First-principles data

crystal & space group & functional & average volume per atom [Å³/atom] \\
\hline
tetragonal KSiBO$_{4}$ & #82 & r2SCAN meta-GGA & 12.3 \\
triclinic TaCaNa$_{3}$O$_{5}$ & #2 & r2SCAN meta-GGA & 12.5 \\
tetragonal Pd$_{4}$NaCsAs$_{4}$ & #123 & r2SCAN meta-GGA & 22.4 \\
orthorhombic IrLaSi$_{2}$ & #63 & r2SCAN meta-GGA & 19.5 \\